When a surface Zr atom (bonded to 6 O, and to Br of the adsorbate; 1.3 Å below the adsorbate-free surface's top heavy atom) beside reacted HBr (split into Br (on Zr) and H (on O)) on clean monoclinic ZrO₂(1̄11) surface (0.75 nm⁻² coverage) is calculated with PBEsol ΔSCF on r2SCAN+rVV10 geometries (remark: its lab check passed, but had no case like this; other products may be lower; less sure for a transition metal in a compound), the ΔEB(Zr 3d5/2) relative to the substrate line is 0.01 eV.